{"compound": "the reaction CH2CNHC* → CH2CNC* + H* on Ru(0001)", "method": "harmonic transition-state theory on RPBE//rev-vdW-DF2", "log10(k_1/s⁻¹), forward step, T = 200 °C": 1.7, "log10(k_1/s⁻¹), forward step, T = 300 °C": 3.8, "log10(k_1/s⁻¹), forward step, T = 400 °C": 5.2, "log10 of the reverse rate constant in s⁻¹ at 300 °C, per site at unit coverages": 2.4}
{"compound": "CH3CHCH3* → CH3CHCH2* + H* on the Al-terminated Al3Ti(110) surface", "method": "harmonic transition-state theory on optB88-vdW//rev-vdW-DF2", "remark": "the same calculation in rev-vdW-DF2 missed its lab check on barriers", "log10(k_1/s⁻¹), forward step, T = 200 °C": 0.4, "log10(k_1/s⁻¹), forward step, T = 300 °C": 2.6, "log10(k_1/s⁻¹), forward step, T = 400 °C": 4.2, "log10 of the reverse rate constant in s⁻¹ at 300 °C, per site at unit coverages": 7.0}
{"compound": "the reaction CCHCHCHCCHCHC* → CCHCHCHC* + CHCHC* on Rh(111)", "method": "harmonic transition-state theory on rev-vdW-DF2", "remark": "this method missed its lab check on barriers", "log10(k_1/s⁻¹), forward step, T = 200 °C": 0.3, "log10(k_1/s⁻¹), forward step, T = 300 °C": 2.7, "log10(k_1/s⁻¹), forward step, T = 400 °C": 4.4, "log10 of the reverse rate constant in s⁻¹ at 300 °C, per site at unit coverages": 3.2}
{"compound": "the reaction Mo(C6H6)(CO)3* → Mo(cyclo[CCHCHCHCHCH])(CO)3* + H* on Mo(110)", "method": "harmonic transition-state theory on RPBE//rev-vdW-DF2", "remark": "it probably has a faster way to split", "log10(k_1/s⁻¹), forward step, T = 200 °C": 4.4, "log10(k_1/s⁻¹), forward step, T = 300 °C": 6.2, "log10(k_1/s⁻¹), forward step, T = 400 °C": 7.5, "log10 of the reverse rate constant in s⁻¹ at 300 °C, per site at unit coverages": 3.1, "log10 of the reactive uptake coefficient per gas-surface collision at T = 300 °C": 0.0}